When the reaction O-H* + HfCl4 → O-HfCl3* + HCl at a full inhibitor layer of 3-hexyne (bound by hexyne + H* → C6H11*; 2.5 per nm²), less one molecule per cell, on amorphous HfO2 with 6.7 OH per nm² (1.19 nm² cell, gas at 10 Pa) is calculated with transition-state theory on rev-vdW-DF2//r²SCAN+rVV10 (remark: not checked against measurements; one patch of a glass that a learned potential made; with estimated vibrations), the log10(net TOF / s⁻¹) at 150 °C, without competing reactions is 4.2, the log10(net TOF / s⁻¹) at 250 °C, without competing reactions is 4.1 and the log10(net TOF / s⁻¹) at 350 °C, without competing reactions is 4.1.

When the reaction Ru(tmm)(CO)3 → Ru(tmm)(CO)2* + CO (Ru(tmm)(CO)3 = tricarbonyl(trimethylenemethane)ruthenium) at a full inhibitor layer of acetic acid (bound by AcOH + NH2* → C2H3O2* + NH3; 4.3 per nm²) on a-Si3N4 with an areal density of 4.3 per nm² for NH2 and 4.3 per nm² for NH (surface cell area 1.16 nm², p = 10 Pa) is calculated with transition-state theory on rev-vdW-DF2//r²SCAN+rVV10 (remark: not checked against measurements; a spectator ligand has slipped on or left its metal; from a constrained structure, not a true saddle; its edge-sharing tetrahedra may be unusually reactive; one patch of a glass that a learned potential made; the constraint may raise the top; the slab has a lower form; the true top may be higher; with estimated vibrations), the log10(net TOF / s⁻¹) at 150 °C, without competing reactions is -24.1, the log10(net TOF / s⁻¹) at 250 °C, without competing reactions is -19.5 and the log10(net TOF / s⁻¹) at 350 °C, without competing reactions is -16.4.

We ran transition-state theory on optB88-vdW//r²SCAN+rVV10 on the reaction [C4H10O3P]H* + Hf(NMe2)4 → [C4H10O3P]Hf(NMe2)3* + HNMe2 (Hf(NMe2)4 = tetrakis(dimethylamido)hafnium) at a full inhibitor layer of butylphosphonic acid (bound by BuPO3H2 → PC4H10O3* + ½ H2; 5.4 per nm²) on bare W(110) slab (surface cell area 1.48 nm², p = 10 Pa) (remark: not checked against measurements; from a constrained structure, not a true saddle; the final products' energy is unknown; with estimated vibrations) and found that its log10(net TOF / s⁻¹) at 150 °C, without competing reactions is -56.5, its log10(net TOF / s⁻¹) at 250 °C, without competing reactions is -47.0 and its log10(net TOF / s⁻¹) at 350 °C, without competing reactions is -40.5.

We ran transition-state theory on optB88-vdW//r²SCAN+rVV10 on the reaction MoCl5 → MoCl4* + Cl* at a full inhibitor layer of trimethoxy(phenyl)silane (bound by SiPh(OMe)3 → SiC8H11O2* + CH3O*; 1.1 per nm²) on bare TiN(100) (1.78 nm² cell, gas at 10 Pa) (remark: not checked against measurements; its electronic state is in doubt; the product can fall back, so it assumes a further step that takes 1 s; with estimated vibrations) and found that its log10(net TOF / s⁻¹) at 250 °C, without competing reactions is -3.4, its log10(net TOF / s⁻¹) at 400 °C, without competing reactions is -2.6 and its log10(net TOF / s⁻¹) at 550 °C, without competing reactions is -2.0.

When the reaction O-[C4H12NSi]* + MoOCl4 → O-MoCl4(O[C4H12NSi])* at a full inhibitor layer of bis(dimethylamino)dimethylsilane (bound by SiMe2(NMe2)2 + H* → SiC4H12N* + C2H7N; 1.8 per nm²) on amorphous Al2O3 surface bearing 7.2 OH groups per nm² (surface cell area 1.11 nm², p = 10 Pa) is calculated with transition-state theory on rev-vdW-DF2//r²SCAN+rVV10 (remark: not checked against measurements; from a constrained structure, not a true saddle; one patch of a glass that a learned potential made; the product can fall back, so it assumes a further step that takes 1 s; the slab has a lower form; with estimated vibrations), the log10(net TOF / s⁻¹) at 250 °C, without competing reactions is -8.8, the log10(net TOF / s⁻¹) at 400 °C, without competing reactions is -8.6 and the log10(net TOF / s⁻¹) at 550 °C, without competing reactions is -9.5.

We ran transition-state theory on optB88-vdW//r²SCAN+rVV10 on the reaction O-[C4H12NSi]* + Ru(EtCp)(NC4H4) → O-Ru(NC4H4)* + [C4H12NSi]EtCp (Ru(EtCp)(NC4H4) = (ethylcyclopentadienyl)(pyrrolyl)ruthenium) at a full inhibitor layer of bis(dimethylamino)dimethylsilane (bound by SiMe2(NMe2)2 + H* → SiC4H12N* + C2H7N; 2.1 per nm²), less one molecule per cell, on amorphous SiO2 surface bearing 4.1 OH groups per nm² (surface cell area 1.45 nm², p = 10 Pa) (remark: not checked against measurements; from a constrained structure, not a true saddle; one patch of a glass that a learned potential made; the final products' energy is unknown; the reference layer relaxed to a lower form; the slab has a lower form; with estimated vibrations) and found that its log10(net TOF / s⁻¹) at 150 °C, without competing reactions is -46.7, its log10(net TOF / s⁻¹) at 250 °C, without competing reactions is -37.2 and its log10(net TOF / s⁻¹) at 350 °C, without competing reactions is -31.6.

When the reaction HfCp2Cl2 → C10H9Cl2Hf* + H* (by C-H scission; HfCp2Cl2 = dichlorobis(cyclopentadienyl)hafnium) on bare Ru(0001) slab (surface cell area 1.01 nm², p = 10 Pa) is calculated with transition-state theory on r²SCAN+rVV10 (remark: this method missed its lab check on sticking probabilities; a higher saddle may lie on the way; a lower path may exist; assumes that the H is carried off; other bonds change too; with estimated vibrations), the log10(net TOF / s⁻¹) at 150 °C, without competing reactions is 4.1, the log10(net TOF / s⁻¹) at 250 °C, without competing reactions is 4.1, the log10(net TOF / s⁻¹) at 350 °C, without competing reactions is 4.0 and the log10(net TOF / s⁻¹) at 450 °C, without competing reactions is 4.0.

We ran transition-state theory on optB88-vdW//r²SCAN+rVV10 on the reaction OctPO3H2 → C8H18O3P* + H* (by C-H scission; OctPO3H2 = octylphosphonic acid) on bare Mo(110) (1.54 nm² cell, gas at 10 Pa) (remark: r2SCAN+rVV10 missed its lab check on sticking probabilities; crowded by its periodic images; with estimated vibrations) and found that its log10(net TOF / s⁻¹) at 150 °C, without competing reactions is 4.1, its log10(net TOF / s⁻¹) at 250 °C, without competing reactions is 4.2, its log10(net TOF / s⁻¹) at 350 °C, without competing reactions is 4.2 and its log10(net TOF / s⁻¹) at 450 °C, without competing reactions is 4.1.

When the reaction GeH4 → GeH3* + H* (opening one of the surface's Si-Si bonds) on Si(100)-(2×1), with one Cl on each dimer atom (1.18 nm² cell, gas at 10 Pa) is calculated with transition-state theory on HSE06-D3(BJ)//r²SCAN+rVV10 (remark: r2SCAN+rVV10 missed its lab check on sticking probabilities; an approximate top, which may be no true saddle; the product can fall back, so it assumes a further step that takes 1 s), the log10(net TOF / s⁻¹) at 150 °C, without competing reactions is -20.9, the log10(net TOF / s⁻¹) at 250 °C, without competing reactions is -16.5, the log10(net TOF / s⁻¹) at 350 °C, without competing reactions is -14.2 and the log10(net TOF / s⁻¹) at 450 °C, without competing reactions is -13.7.

When the reaction CoCp2 → Co(C5H5)* + C5H5* (CoCp2 = bis(cyclopentadienyl)cobalt) at a full inhibitor layer of acetylacetone (enol) (bound by Hacac → C5H7O2* + ½ H2; 2.7 per nm²) on bare Cu(111) slab (surface cell area 1.48 nm², p = 10 Pa) is calculated with transition-state theory on r²SCAN+rVV10 (remark: not checked against measurements; a spectator ligand has slipped on or left its metal; from a constrained structure, not a true saddle; the inhibitors move aside, over an unknown barrier; the product can fall back, so it assumes a further step that takes 1 s; with estimated vibrations), the log10(net TOF / s⁻¹) at 150 °C, without competing reactions is -7.7, the log10(net TOF / s⁻¹) at 250 °C, without competing reactions is -8.6 and the log10(net TOF / s⁻¹) at 350 °C, without competing reactions is -9.6.